DFT results

Q: What does DFT-PBEsol give for NdThP3Se [P2_1/m, no. 11] (remark: 4f levels left out)?
A: The computed band-gap energy is 0.0 eV.

Q: What does r²SCAN+rVV10 give for MgCd2I6 [P-31m, no. 162]?
A: The enthalpy of formation is -0.9 eV atom⁻¹.

Task: estimate the r²SCAN+rVV10 result for Zr6CCl12 [R-3, no. 148].
Answer: calculated density 3.82 g cm⁻³ and cohesive energy per atom 5.14 eV atom⁻¹

Task: estimate the r²SCANh result for Ba5Nb2O9(O2) [Cm, no. 8].
Answer: mean atomic volume 16 A^3/atom

Q: What does DD-r²SCANH give for lithium oxychloride [Pm-3m, no. 221]?
A: The computed band-gap energy is 8.3 eV.

Task: estimate the DFT-r2SCAN result for scheelite-type bismuth arsenate.
Answer: calculated density 7.60 g cm⁻³, ΔE vs. competing phases -136 meV atom⁻¹ and cohesive energy per atom 4.18 eV atom⁻¹
Experiment gives it a density of 7.64 g/cm³ (tetrarooseveltite, scheelite type, from X-ray cell).

Task: estimate the DFT-PBEsol result for MgCoAs [Pnma, no. 62].
Answer: calculated density 6.12 g cm⁻³ and Fermi-level density of states 0.65 per eV per atom

Q: What does DFT-PBE give for NiCuAl2 [Fm-3m, no. 225]?
A: The enthalpy of formation is -0.4 eV atom⁻¹.

Task: estimate the DFT-r2SCAN result for the SrCuC(20-3) surface [C2/m, no. 12].
Answer: E_vac − E_F 3.0 eV

Q: What does DFT-PBEsol give for As/F/Sb-terminated Ge(111) surface (1/3 coverage each) at a strain of +3% (remark: counted from the hydrogen-terminated face)?
A: The surface stress increment is 0.168 N/m.

Q: What does r²SCAN+rVV10 give for CsAcRh4As4 [P4/mmm, no. 123]?
A: The enthalpy of formation is -0.8 eV atom⁻¹.

Task: estimate the DFT-r2SCAN result for Si: silicon with 3 O added, structure e5c5d4.
Answer: E_rel (start = 0) -0.49 eV